reaction Ti(HN(CH3)2)N* → TiN* + HN(CH3)2* on N/Ti-terminated TiN(100) by optB88-vdW//rev-vdW-DF2 (remark: the same calculation in rev-vdW-DF2 missed its lab check) → transition-state energy relative to the adsorbed reactant 0.73 eV